Computed values

intermetallic Y2Zn2Al3 (Cmcm)
functional: DFT-r2SCAN
mean interband ε2 from 800 to 2500 nm: 32

magnesium zinc oxide (MgZn2O3) (Immm)
functional: DFT-r2SCAN
shear modulus: 89.6 GPa
Young's modulus: 231 GPa
Poisson ratio: 0.29
density: 5.87 g/cm³
hydrostatic bulk modulus: 184 GPa
universal anisotropy index: 0.43

LaSb2 (Cmce)
functional: r2SCAN+rVV10
permittivity at 633 nm (ε1): 3.0
permittivity at 633 nm (ε2): 11

lanthanum palladium aluminum silicide (La2PdAl6Si4) (R-3m)
functional: DFT-r2SCAN
field gradient Vzz (La): 0.82 ×10²¹ V/m²
field gradient's asymmetry (La): 0.00
quadrupole coupling size (La): 4.09 MHz
highest NQR line (La): 0.876 MHz